Computed values

Crystal & Symmetry & Functional & Magnetic moment [μB/atom] \\
\hline
orthorhombic K₂PtH₃ & Cmmm & r2SCAN meta-GGA & 0.00 \\
monoclinic (C₁₂H₈Cl)Cl & P2₁ & r²SCAN+D4 & 0.00 \\
Na2ZnO2 & Pbcn & r2SCAN meta-GGA & 0.00 \\
tetragonal FeO & I4/mmm & r²SCAN+U & 0.00 \\
orthorhombic Rb₂Ni₃Te₄ & Fmmm & r2SCAN meta-GGA & 0.00 \\
TiNiSi & F-43m & r2SCAN meta-GGA & 0.00 \\
Ti₂CO₂ MXene & - & r²SCAN+rVV10 & 0.00 \\
rhombohedral BiGaO₃ & R3c & r²SCAN+rVV10 & 0.00 \\
monoclinic Li₂RuO₃ & C2/c & r2SCAN meta-GGA & 0.33 \\
cubic Hf₂TcRh & Fm3̄m & r2SCAN meta-GGA & 0.00 \\
tetragonal Mn₂TlSbSe & I4mm & r2SCAN meta-GGA & 0.00 \\
orthorhombic CsFeWO₅ & C222₁ & DFT (PBE) & 0.00 \\
Na2LuIO6 & P21/c & DFT (PBE) & 0.00 \\
triclinic KTl₂VO₄ & P1̄ & r²SCAN+rVV10 & 0.00 \\
Ba2YInSe5 & Cmc21 & r²SCAN+rVV10 & 0.00 \\
triclinic PbC₆ClF & P1 & r²SCAN+rVV10 & 0.00 \\
triclinic FeTcF₇ & P1̄ & r²SCAN+U & 0.00 \\
tetragonal Na₃Mn₂NiAs₃ & P4/nmm & r2SCAN meta-GGA & 0.00 \\
orthorhombic WCoP & Pnma & DFT (PBE) & 0.00 \\
monoclinic RbC₂O₂ & C2/m & r2SCAN meta-GGA & 0.00 \\
rhombohedral SnP₂S₆ & R3 & rev-vdW-DF2 & 0.00 \\
monoclinic Sc₂ZrAs₂Se₂ & P2/c & r²SCAN+rVV10 & 0.00 \\
LiVSi₂O₆ clinopyroxene & C2/c & r²SCAN+U & 0.00 \\
orthorhombic AgHgSI & P2₁2₁2₁ & r²SCAN+D4 & 0.00 \\